Computed values

Calculations on the Mg_Si–S_O center in alpha-quartz silica (net charge 0 e) with r²SCAN (remark: such values missed their lab check) yield an O 1s binding energy shift relative to defect-free bulk in the initial-state approximation (single atom 4.2 Å from the defect centre) of 0.18 eV, a Si 2p binding energy shift relative to defect-free bulk in the initial-state approximation (single atom 4.4 Å from the defect centre) of 0.51 eV and an O 1s binding energy shift relative to defect-free bulk in the initial-state approximation (single atom 4.5 Å from the defect centre) of 0.04 eV.